Simulation summary

- Sr₂SnSe₃F₂ [Pnma, orthorhombic], at a temperature of 300 K: r²SCAN κph 0.99 W m⁻¹ K⁻¹, phonon thermal conductivity of the isotopically pure crystal 1.0 W m⁻¹ K⁻¹, lattice thermal conductivity at a grain size of 100 nm 0.83 W m⁻¹ K⁻¹, lattice thermal diffusivity 0.58 mm²/s, constant-volume heat capacity 1.71 MJ/(m³ K), heat-capacity-weighted anharmonic linewidth (% of frequency) 4.6
- MgMnAsO₆ [P3̄1c, trigonal], at a temperature of 600 K: r2SCAN+U (remark: metallic, and in good metals electrons carry most of the heat; the lattice part leaves out scattering by electrons, so may be too high) κph 3.9 W m⁻¹ K⁻¹, phonon thermal conductivity of the isotopically pure crystal 3.9 W m⁻¹ K⁻¹, lattice thermal conductivity at a grain size of 100 nm 3.3 W m⁻¹ K⁻¹, lattice thermal diffusivity 1.0 mm²/s, constant-volume heat capacity 3.81 MJ/(m³ K), heat-capacity-weighted anharmonic linewidth (% of frequency) 3.9
- SrMn2S4 [Fdd2], at 600 K: r²SCAN phononic part of the thermal conductivity for heat flow along the crystallographic a axis 1.6 W m⁻¹ K⁻¹, b-direction phonon thermal conductivity kph 1.1 W m⁻¹ K⁻¹, c-axis lattice thermal conductivity 1.2 W m⁻¹ K⁻¹
- VO(PO₄) (vanadyl phosphate) [P4/n, tetragonal], at a temperature of 300 K: r2SCAN+rVV10 κph 10 W m⁻¹ K⁻¹, phonon thermal conductivity of the isotopically pure crystal 10 W m⁻¹ K⁻¹, lattice thermal conductivity at a grain size of 100 nm 6.8 W m⁻¹ K⁻¹, lattice thermal diffusivity 4.2 mm²/s, constant-volume heat capacity 2.43 MJ/(m³ K), heat-capacity-weighted anharmonic linewidth (% of frequency) 1.4
- Sr3AlSb3 [Cmce], at 600 K: r2SCAN+rVV10 phononic part of the thermal conductivity for heat flow along the crystallographic a axis 0.76 W m⁻¹ K⁻¹, b-direction phonon thermal conductivity kph 0.77 W m⁻¹ K⁻¹, c-axis lattice thermal conductivity 0.93 W m⁻¹ K⁻¹
- MnGeSe₄ [P2/m, monoclinic], at a temperature of 300 K: r2SCAN+rVV10 (remark: metallic, and in good metals electrons carry most of the heat; the lattice part leaves out scattering by electrons, so may be too high) phononic part of the thermal conductivity for heat flow along the crystallographic a axis 13 W m⁻¹ K⁻¹, b-direction phonon thermal conductivity kph 14 W m⁻¹ K⁻¹, c-axis lattice thermal conductivity 2.8 W m⁻¹ K⁻¹
- LaHfNbO₆ [P3̄1c, trigonal], at a temperature of 600 K: r²SCAN phononic part of the thermal conductivity for heat flow along the crystallographic a axis 2.2 W m⁻¹ K⁻¹, b-direction phonon thermal conductivity kph 2.2 W m⁻¹ K⁻¹, c-axis lattice thermal conductivity 1.7 W m⁻¹ K⁻¹
- βII-lithium iron silicate, at a temperature of 300 K: r2SCAN+U phononic part of the thermal conductivity for heat flow along the crystallographic a axis 14 W m⁻¹ K⁻¹, b-direction phonon thermal conductivity kph 7.1 W m⁻¹ K⁻¹, c-axis lattice thermal conductivity 8.7 W m⁻¹ K⁻¹
- La3Y13O24 [C2], at 300 K: r²SCAN phononic part of the thermal conductivity for heat flow along the crystallographic a axis 7.9 W m⁻¹ K⁻¹, b-direction phonon thermal conductivity kph 7.8 W m⁻¹ K⁻¹, c-axis lattice thermal conductivity 8.2 W m⁻¹ K⁻¹
- BaCo₂(PO₄)₂ [R3̄, rhombohedral], at a temperature of 600 K: r2SCAN+U κph 2.1 W m⁻¹ K⁻¹, phonon thermal conductivity of the isotopically pure crystal 2.1 W m⁻¹ K⁻¹, lattice thermal conductivity at a grain size of 100 nm 1.9 W m⁻¹ K⁻¹, lattice thermal diffusivity 0.69 mm²/s, constant-volume heat capacity 2.99 MJ/(m³ K), heat-capacity-weighted anharmonic linewidth (% of frequency) 4.5
- CaHfWO₆ [P3̄1c, trigonal], at a temperature of 300 K: r²SCAN κph 4.4 W m⁻¹ K⁻¹, phonon thermal conductivity of the isotopically pure crystal 4.4 W m⁻¹ K⁻¹, lattice thermal conductivity at a grain size of 100 nm 3.2 W m⁻¹ K⁻¹, lattice thermal diffusivity 1.9 mm²/s, constant-volume heat capacity 2.34 MJ/(m³ K), heat-capacity-weighted anharmonic linewidth (% of frequency) 2.7
- GeS₂ (germanium disulfide) [P4₂/nmc, tetragonal], at a temperature of 300 K: r2SCAN+rVV10 κph 25 W m⁻¹ K⁻¹, phonon thermal conductivity of the isotopically pure crystal 27 W m⁻¹ K⁻¹, lattice thermal conductivity at a grain size of 100 nm 16 W m⁻¹ K⁻¹, lattice thermal diffusivity 15 mm²/s, constant-volume heat capacity 1.64 MJ/(m³ K), heat-capacity-weighted anharmonic linewidth (% of frequency) 0.76
- Ba5Ta4O15 [P-3m1], at 600 K: r²SCAN κph 2.0 W m⁻¹ K⁻¹, phonon thermal conductivity of the isotopically pure crystal 2.0 W m⁻¹ K⁻¹, lattice thermal conductivity at a grain size of 100 nm 1.8 W m⁻¹ K⁻¹, lattice thermal diffusivity 0.75 mm²/s, constant-volume heat capacity 2.70 MJ/(m³ K), heat-capacity-weighted anharmonic linewidth (% of frequency) 4.4
- Rh2S3 [R-3c], at 300 K: r²SCAN κph 26 W m⁻¹ K⁻¹, phonon thermal conductivity of the isotopically pure crystal 26 W m⁻¹ K⁻¹, lattice thermal conductivity at a grain size of 100 nm 12 W m⁻¹ K⁻¹, lattice thermal diffusivity 12 mm²/s, constant-volume heat capacity 2.18 MJ/(m³ K), heat-capacity-weighted anharmonic linewidth (% of frequency) 0.39
- Sr₂ZnP₂ [Cmc2₁, orthorhombic], at a temperature of 300 K: r2SCAN+rVV10 κph 1.3 W m⁻¹ K⁻¹, phonon thermal conductivity of the isotopically pure crystal 1.4 W m⁻¹ K⁻¹, lattice thermal conductivity at a grain size of 100 nm 1.1 W m⁻¹ K⁻¹, lattice thermal diffusivity 0.86 mm²/s, constant-volume heat capacity 1.56 MJ/(m³ K), heat-capacity-weighted anharmonic linewidth (% of frequency) 3.6
- Zn₃MnSe₄ [I4̄2m, tetragonal], at a temperature of 300 K: r²SCAN phononic part of the thermal conductivity for heat flow along the crystallographic a axis 13 W m⁻¹ K⁻¹, b-direction phonon thermal conductivity kph 13 W m⁻¹ K⁻¹, c-axis lattice thermal conductivity 13 W m⁻¹ K⁻¹
- BSe [R-3m], at 300 K: r2SCAN+rVV10 κph 78 W m⁻¹ K⁻¹, phonon thermal conductivity of the isotopically pure crystal 160 W m⁻¹ K⁻¹, lattice thermal conductivity at a grain size of 100 nm 31 W m⁻¹ K⁻¹, lattice thermal diffusivity 43 mm²/s, constant-volume heat capacity 1.83 MJ/(m³ K), heat-capacity-weighted anharmonic linewidth (% of frequency) 0.15
- NaLiTe [Pnma, orthorhombic], at a temperature of 300 K: r2SCAN+rVV10 κph 2.4 W m⁻¹ K⁻¹, phonon thermal conductivity of the isotopically pure crystal 2.4 W m⁻¹ K⁻¹, lattice thermal conductivity at a grain size of 100 nm 1.7 W m⁻¹ K⁻¹, lattice thermal diffusivity 1.5 mm²/s, constant-volume heat capacity 1.60 MJ/(m³ K), heat-capacity-weighted anharmonic linewidth (% of frequency) 2.7
- MnIn4SnS8 [R3m], at 600 K: r²SCAN (remark: metallic, and in good metals electrons carry most of the heat; the lattice part leaves out scattering by electrons, so may be too high) phononic part of the thermal conductivity for heat flow along the crystallographic a axis 1.2 W m⁻¹ K⁻¹, b-direction phonon thermal conductivity kph 1.2 W m⁻¹ K⁻¹, c-axis lattice thermal conductivity 1.0 W m⁻¹ K⁻¹
- SrBiO₂Cl [Cmcm, orthorhombic], at a temperature of 600 K: r²SCAN κph 1.6 W m⁻¹ K⁻¹, phonon thermal conductivity of the isotopically pure crystal 1.6 W m⁻¹ K⁻¹, lattice thermal conductivity at a grain size of 100 nm 1.4 W m⁻¹ K⁻¹, lattice thermal diffusivity 0.78 mm²/s, constant-volume heat capacity 1.99 MJ/(m³ K), heat-capacity-weighted anharmonic linewidth (% of frequency) 7.6
- BaP₁₅ [P1̄, triclinic], at a temperature of 600 K: r2SCAN+rVV10 (remark: metallic, and in good metals electrons carry most of the heat; the lattice part leaves out scattering by electrons, so may be too high) κph 1.6 W m⁻¹ K⁻¹, phonon thermal conductivity of the isotopically pure crystal 1.6 W m⁻¹ K⁻¹, lattice thermal conductivity at a grain size of 100 nm 1.3 W m⁻¹ K⁻¹, lattice thermal diffusivity 0.89 mm²/s, constant-volume heat capacity 1.79 MJ/(m³ K), heat-capacity-weighted anharmonic linewidth (% of frequency) 3.6
- La₂Pd₂AsPO₂ [P4mm, tetragonal], at a temperature of 600 K: r²SCAN (remark: metallic, and in good metals electrons carry most of the heat; the lattice part leaves out scattering by electrons, so may be too high) phononic part of the thermal conductivity for heat flow along the crystallographic a axis 2.0 W m⁻¹ K⁻¹, b-direction phonon thermal conductivity kph 2.0 W m⁻¹ K⁻¹, c-axis lattice thermal conductivity 0.72 W m⁻¹ K⁻¹
- hexagonal cadmium telluride, at a temperature of 300 K: r2SCAN+rVV10 phononic part of the thermal conductivity for heat flow along the crystallographic a axis 3.9 W m⁻¹ K⁻¹, b-direction phonon thermal conductivity kph 3.9 W m⁻¹ K⁻¹, c-axis lattice thermal conductivity 4.2 W m⁻¹ K⁻¹; vs experiment: CdTe (F-43m): thermal conductivity = 0.06 W/(cm K) (298 K, approximate value), thermal conductivity = 6.2 W/(m K)
- Sn₂Se₃ (tin sesquiselenide) [Cc, monoclinic], at a temperature of 300 K: r2SCAN+rVV10 κph 0.62 W m⁻¹ K⁻¹, phonon thermal conductivity of the isotopically pure crystal 0.62 W m⁻¹ K⁻¹, lattice thermal conductivity at a grain size of 100 nm 0.54 W m⁻¹ K⁻¹, lattice thermal diffusivity 0.48 mm²/s, constant-volume heat capacity 1.27 MJ/(m³ K), heat-capacity-weighted anharmonic linewidth (% of frequency) 3.8
- Ca₄Ta₂O₉ [P2₁/c, monoclinic], at a temperature of 600 K: r²SCAN κph 1.6 W m⁻¹ K⁻¹, phonon thermal conductivity of the isotopically pure crystal 1.6 W m⁻¹ K⁻¹, lattice thermal conductivity at a grain size of 100 nm 1.5 W m⁻¹ K⁻¹, lattice thermal diffusivity 0.54 mm²/s, constant-volume heat capacity 3.04 MJ/(m³ K), heat-capacity-weighted anharmonic linewidth (% of frequency) 7.2
- PdPS [Pbcn], at 300 K: r2SCAN+rVV10 phononic part of the thermal conductivity for heat flow along the crystallographic a axis 3.6 W m⁻¹ K⁻¹, b-direction phonon thermal conductivity kph 28 W m⁻¹ K⁻¹, c-axis lattice thermal conductivity 35 W m⁻¹ K⁻¹
- Ga2SiTe [I-42d], at 600 K: r2SCAN+rVV10 κph 5.5 W m⁻¹ K⁻¹, phonon thermal conductivity of the isotopically pure crystal 5.6 W m⁻¹ K⁻¹, lattice thermal conductivity at a grain size of 100 nm 3.1 W m⁻¹ K⁻¹, lattice thermal diffusivity 3.5 mm²/s, constant-volume heat capacity 1.59 MJ/(m³ K), heat-capacity-weighted anharmonic linewidth (% of frequency) 1.5
- perovskite erbium orthoferrite, at a temperature of 600 K: r2SCAN+U κph 2.7 W m⁻¹ K⁻¹, phonon thermal conductivity of the isotopically pure crystal 2.7 W m⁻¹ K⁻¹, lattice thermal conductivity at a grain size of 100 nm 2.2 W m⁻¹ K⁻¹, lattice thermal diffusivity 0.76 mm²/s, constant-volume heat capacity 3.51 MJ/(m³ K), heat-capacity-weighted anharmonic linewidth (% of frequency) 5.7
- YSi₃N₅ [P2₁2₁2₁, orthorhombic], at a temperature of 300 K: r²SCAN κph 4.5 W m⁻¹ K⁻¹, phonon thermal conductivity of the isotopically pure crystal 4.5 W m⁻¹ K⁻¹, lattice thermal conductivity at a grain size of 100 nm 3.2 W m⁻¹ K⁻¹, lattice thermal diffusivity 2.0 mm²/s, constant-volume heat capacity 2.19 MJ/(m³ K), heat-capacity-weighted anharmonic linewidth (% of frequency) 1.2
- Sr₂InRuO₆ [P2₁/c, monoclinic], at a temperature of 300 K: r²SCAN phononic part of the thermal conductivity for heat flow along the crystallographic a axis 3.5 W m⁻¹ K⁻¹, b-direction phonon thermal conductivity kph 3.5 W m⁻¹ K⁻¹, c-axis lattice thermal conductivity 3.7 W m⁻¹ K⁻¹
- GeSeS [Pmm2, orthorhombic], at a temperature of 300 K: r2SCAN+rVV10 κph 17 W m⁻¹ K⁻¹, phonon thermal conductivity of the isotopically pure crystal 18 W m⁻¹ K⁻¹, lattice thermal conductivity at a grain size of 100 nm 11 W m⁻¹ K⁻¹, lattice thermal diffusivity 11 mm²/s, constant-volume heat capacity 1.56 MJ/(m³ K), heat-capacity-weighted anharmonic linewidth (% of frequency) 0.90
- Hf₂TiNi₂Rh₂As₄ [Pm, monoclinic], at a temperature of 600 K: r²SCAN (remark: metallic, and in good metals electrons carry most of the heat; the lattice part leaves out scattering by electrons, so may be too high) phononic part of the thermal conductivity for heat flow along the crystallographic a axis 1.7 W m⁻¹ K⁻¹, b-direction phonon thermal conductivity kph 2.2 W m⁻¹ K⁻¹, c-axis lattice thermal conductivity 2.1 W m⁻¹ K⁻¹